Pt2Te (space group C2/m), Pb substituting for Pt (8-fold site), 1 in 24
functional: r2SCAN+rVV10+SOC
remark: doubtful: it includes the strain energy of another functional's geometry
substitution energy: 0.75 eV

SnHgCu<sub>2</sub>SSe<sub>3</sub> (space group Cm, monoclinic), As at the Se position (site 1 of 2), 1 out of 12
functional: r2SCAN
substitution energy: 0.84 eV

vanadium tantalum niobium carbide (VTa<sub>4</sub>NbC<sub>6</sub>) (space group P3m1, trigonal), Mn at the vanadium position, 1 out of 4
functional: HSE06
remark: doubtful
substitution energy: 1.76 eV

ZrPdIn<sub>5</sub> intermetallic (space group P4/mmm, tetragonal), Pt at the Pd position, 1 out of 4
functional: BEEF-vdW
substitution energy: -0.02 eV

Ca2AgGa6Sn (space group C222), Sr substituting for Ca, 1 in 6
functional: r2SCAN
substitution energy: -0.26 eV

yttrium scandium selenide (Y<sub>4</sub>ScSe<sub>7</sub>) (space group Cm, monoclinic), S at the Se position (site 5 of 7), 1 out of 21
functional: HSE06
substitution energy: -0.28 eV

Sn<sub>2</sub>TiS<sub>2</sub>Se<sub>4</sub> (space group P-3m1, trigonal), P at the Se position (next to 3 Ti), 1 out of 16
functional: LDA
remark: doubtful: it includes the strain energy of another functional's geometry
substitution energy: 1.45 eV

epsilon-Fe2N-type W<sub>2</sub>C, Sb at the W position, 1 out of 18
functional: r2SCAN+D3(BJ)-ATM
substitution energy: 4.12 eV

beta-GaS (space group P6<sub>3</sub>/mmc, hexagonal), Si at the Ga position, 1 out of 16
functional: r2SCAN+rVV10
substitution energy: 1.97 eV

Hg<sub>3</sub>MgSe<sub>2</sub>Te<sub>2</sub> (space group Cmm2, orthorhombic), S at the Se position, 1 out of 8
functional: LDA
remark: doubtful: it includes the strain energy of another functional's geometry
substitution energy: -0.15 eV

tetragonal MoGe<sub>2</sub>, La at the Mo position, 1 out of 9
functional: HSE06
substitution energy: 3.04 eV

cadmium tin oxide (CdSnO<sub>3</sub>) (space group Pnma, orthorhombic), Bi at the Cd position, 1 out of 8
functional: PBEsol
remark: doubtful
substitution energy: 0.56 eV